DFT results

| crystal | space group | system | theory | remark | result |
|---|---|---|---|---|---|
| tetragonal Al5In(110) | P4/mmm | t_film = 8.3 Å | LDA | doubtful | density of states within about 0.2 eV of the Fermi level 0.409 states/eV per atom |
| orthorhombic GaTi3(100) | Pmmn | t_film = 6.9 Å | r²SCAN | - | density of states within about 0.2 eV of the Fermi level 1.257 states/eV per atom |
| hexagonal IrMg3Ca2(10-10) | P63/mmc | t_film = 5.1 Å | r²SCAN+D3(BJ) | doubtful | density of states within about 0.2 eV of the Fermi level 0.753 states/eV per atom |
| tetragonal AlY8(100) | I4/mmm | t_film = 10.4 Å | r²SCAN | - | density of states within about 0.2 eV of the Fermi level 1.513 states/eV per atom |
| Mn3Al2B2 | Cmmm | (100) surface, 4.3 Å film | PBEsol | doubtful | density of states within about 0.2 eV of the Fermi level 0.835 states/eV per atom; largest spin moment on one atom 3.512 μB |
| monoclinic In2Zn4Zr3 | C2/m | - | OFR2 | - | density of states within about 0.2 eV of the Fermi level 0.440 states/eV per atom |
| orthorhombic ZnHgSeTe | Pmn21 | - | r²SCAN-L | - | density of states within about 0.2 eV of the Fermi level 0.023 states/eV per atom |
| hexagonal AlGaPd2Mg4 | P-6m2 | - | r²SCAN+SOC | - | density of states within about 0.2 eV of the Fermi level 0.302 states/eV per atom |
| Ni4Pd | - | thin (110)-oriented layer, ~8 Å thick ({210} of the parent cubic lattice), outermost Ni replaced by Fe | PBEsol | - | density of states within about 0.2 eV of the Fermi level 1.009 states/eV per atom; spin polarisation near the Fermi level -61.05 %; largest spin moment on one atom 3.173 μB |
| tetragonal In4Ca9(101) | I4/m | t_film = 9.8 Å | r²SCAN | - | density of states within about 0.2 eV of the Fermi level 0.672 states/eV per atom |
| tetragonal Al2NiTi | P4/mmm | - | MS1 | - | density of states within about 0.2 eV of the Fermi level 0.452 states/eV per atom; mean Fermi velocity 4.211 10⁵ m/s |
| tetragonal Sn2Mg2Ba(100) | P4/nmm | t_film = 9.7 Å | r²SCAN | - | density of states within about 0.2 eV of the Fermi level 0.297 states/eV per atom |
| tetragonal Pt4Sr2Si3 | I-4m2 | - | HSE06 | - | density of states within about 0.2 eV of the Fermi level 0.445 states/eV per atom |
| tetragonal PdCoP(100) | P4/nmm | t_film = 5.3 Å | PBEsol | - | density of states within about 0.2 eV of the Fermi level 0.595 states/eV per atom |
| Mn3Co7 | P4/mmm | - | PBEsol | not the ground state; doubtful | density of states within about 0.2 eV of the Fermi level 1.262 states/eV per atom; spin polarisation near the Fermi level -33.36 %; shear modulus (Hill average) 148.7 GPa; Young's modulus (Hill average) 374.9 GPa; elastic constant C11 495.8 GPa; elastic constant C12 75.17 GPa |
| tetragonal Ni2PdCo3(110) | P4/mmm | t_film = 7.1 Å | HISS | doubtful: the cells may be in different spin or electronic states, so their differences needn't come from the stated change | density of states within about 0.2 eV of the Fermi level 0.165 states/eV per atom; largest spin moment on one atom 2.480 μB |